DFT results

am-InGaZnO4, In atom (bonded to 6 O; to 5 O without the defect; 3.92 Å from the defect) at an O vacancy (charge +2; the missing O was bonded to 1 In and 3 Zn; nearest metals Zn at 2.0 Å, In at 2.2 Å, Zn at 2.4 Å, Zn at 2.7 Å and Zn at 3.3 Å)
functional: DFT-r2SCAN
remark: not checked against measurements; a learned potential made the glass; includes a lasting rearrangement of the glass; without the cell's charged background, about 0.2 eV higher per unit of positive charge; with the core hole its sign may differ
initial-state In 1s core-level binding energy shift relative to the In average in the defect-free film: 0.25 eV
In 1s binding energy shift in the initial-state approximation, relative to the same atom without the defect: 0.25 eV